{"compound": "tetragonal TlAu2Sb", "space_group": "P4/mmm, #123", "method": "SevenNet-l3i5 (machine-learned potential)", "elastic tensor component C44 [GPa]": 4.27, "Poisson's ratio (Voigt–Reuss–Hill average)": 0.431, "polycrystalline longitudinal elastic wave velocity v_l [km/s]": 2.433, "v_t (polycrystal) [km/s]": 0.849, "elastic Debye temperature θ_D [K]": 97.88}
{"compound": "tetragonal InGa2AlSb4", "space_group": "P-42m, #111", "method": "PET-MAD-S 1.6 (machine-learned potential)", "elastic tensor component C44 [GPa]": 32.11, "Poisson's ratio (Voigt–Reuss–Hill average)": 0.275, "estimated Vickers hardness (empirical correlation) [GPa]": 3.726, "polycrystalline longitudinal elastic wave velocity v_l [km/s]": 3.901, "v_t (polycrystal) [km/s]": 2.175, "elastic Debye temperature θ_D [K]": 230.6}
{"compound": "tetragonal Rb2CaMgBi2", "space_group": "P-4m2, #115", "method": "PET-OMat-S+D3(BJ) (machine-learned potential)", "elastic tensor component C44 [GPa]": 7.30, "Poisson's ratio (Voigt–Reuss–Hill average)": 0.269, "polycrystalline longitudinal elastic wave velocity v_l [km/s]": 2.638, "v_t (polycrystal) [km/s]": 1.483, "elastic Debye temperature θ_D [K]": 146.1}
{"compound": "trigonal Ti3MoRu2", "space_group": "P-3m1, #164", "method": "MACE-MPA-0 (machine-learned potential)", "elastic tensor component C44 [GPa]": 115.7, "Poisson's ratio (Voigt–Reuss–Hill average)": 0.322, "polycrystalline longitudinal elastic wave velocity v_l [km/s]": 6.189, "v_t (polycrystal) [km/s]": 3.171, "elastic Debye temperature θ_D [K]": 430.4}
{"compound": "rhombohedral Sn2Ge3Se3Te2", "space_group": "R-3m, #166", "method": "PET-MAD-S 1.6 (machine-learned potential)", "elastic tensor component C44 [GPa]": 43.22, "Poisson's ratio (Voigt–Reuss–Hill average)": 0.253, "polycrystalline longitudinal elastic wave velocity v_l [km/s]": 3.887, "v_t (polycrystal) [km/s]": 2.234, "elastic Debye temperature θ_D [K]": 249.0}
{"compound": "MgCd3S2Se2", "space_group": "R3m", "method": "PET-MAD-S 1.6 (machine-learned potential)", "elastic tensor component C44 [GPa]": 34.50, "Poisson's ratio (Voigt–Reuss–Hill average)": 0.289, "polycrystalline longitudinal elastic wave velocity v_l [km/s]": 4.537, "v_t (polycrystal) [km/s]": 2.470, "elastic Debye temperature θ_D [K]": 297.6}
{"compound": "tetragonal Hg4ZnSeTe4", "space_group": "I-4m2, #119", "method": "PET-OMAD-S (machine-learned potential)", "elastic tensor component C44 [GPa]": 19.78, "Poisson's ratio (Voigt–Reuss–Hill average)": 0.359, "polycrystalline longitudinal elastic wave velocity v_l [km/s]": 2.860, "v_t (polycrystal) [km/s]": 1.341, "elastic Debye temperature θ_D [K]": 141.4}
{"compound": "rhombohedral HgSbP", "space_group": "R3m, #160", "method": "SevenNet-0 (machine-learned potential)", "remark": "doubtful: it relaxed to a cell whose proportions differ from the given one's by over 8%", "elastic tensor component C44 [GPa]": 1.93, "Poisson's ratio (Voigt–Reuss–Hill average)": 0.350, "polycrystalline longitudinal elastic wave velocity v_l [km/s]": 1.927, "v_t (polycrystal) [km/s]": 0.924, "elastic Debye temperature θ_D [K]": 100.7}
{"compound": "tetragonal Ag4Ir5", "space_group": "I4/mmm, #139", "method": "MACE-MPA-0 (machine-learned potential)", "elastic tensor component C44 [GPa]": 60.15, "Poisson's ratio (Voigt–Reuss–Hill average)": 0.304, "polycrystalline longitudinal elastic wave velocity v_l [km/s]": 4.127, "v_t (polycrystal) [km/s]": 2.192, "elastic Debye temperature θ_D [K]": 290.6}
{"compound": "CaLiBi", "space_group": "P63/mmc", "method": "SevenNet-0 (machine-learned potential)", "elastic tensor component C44 [GPa]": 12.32, "Poisson's ratio (Voigt–Reuss–Hill average)": 0.307, "polycrystalline longitudinal elastic wave velocity v_l [km/s]": 2.648, "v_t (polycrystal) [km/s]": 1.397, "elastic Debye temperature θ_D [K]": 155.9}
{"compound": "tetragonal Cs2HfClBr5", "space_group": "I4mm, #107", "method": "PET-MAD-S 1.6 (machine-learned potential)", "elastic tensor component C44 [GPa]": 7.96, "Poisson's ratio (Voigt–Reuss–Hill average)": 0.274, "polycrystalline longitudinal elastic wave velocity v_l [km/s]": 2.081, "v_t (polycrystal) [km/s]": 1.162, "elastic Debye temperature θ_D [K]": 117.2}
{"compound": "Hf4MnGa", "space_group": "P4/mcc", "method": "SevenNet-0 (machine-learned potential)", "elastic tensor component C44 [GPa]": 20.96, "Poisson's ratio (Voigt–Reuss–Hill average)": 0.403, "polycrystalline longitudinal elastic wave velocity v_l [km/s]": 3.523, "v_t (polycrystal) [km/s]": 1.418, "elastic Debye temperature θ_D [K]": 177.9}
{"compound": "tetragonal HfZr4In", "space_group": "P4/mmm, #123", "method": "PET-OMat-S (machine-learned potential)", "elastic tensor component C44 [GPa]": 45.62, "Poisson's ratio (Voigt–Reuss–Hill average)": 0.344, "polycrystalline longitudinal elastic wave velocity v_l [km/s]": 3.972, "v_t (polycrystal) [km/s]": 1.937, "elastic Debye temperature θ_D [K]": 228.1}
{"compound": "tetragonal Rh4NiPtAl6", "space_group": "P4/mmm, #123", "method": "PET-OMat-S (machine-learned potential)", "elastic tensor component C44 [GPa]": 101.3, "Poisson's ratio (Voigt–Reuss–Hill average)": 0.336, "polycrystalline longitudinal elastic wave velocity v_l [km/s]": 5.657, "v_t (polycrystal) [km/s]": 2.813, "elastic Debye temperature θ_D [K]": 394.7}
{"compound": "trigonal ZrSn3Se8", "space_group": "P-3m1, #164", "method": "LDA", "elastic tensor component C44 [GPa]": 11.77, "Poisson's ratio (Voigt–Reuss–Hill average)": 0.309}
{"compound": "tetragonal Zr5WZn2", "space_group": "I4/mmm, #139", "system": "lattice parameters set to Ti5WZn2 values", "method": "PET-OMAD-S (machine-learned potential)", "elastic tensor component C44 [GPa]": 79.27, "Poisson's ratio (Voigt–Reuss–Hill average)": 0.419, "polycrystalline longitudinal elastic wave velocity v_l [km/s]": 5.217, "v_t (polycrystal) [km/s]": 1.944, "elastic Debye temperature θ_D [K]": 263.5}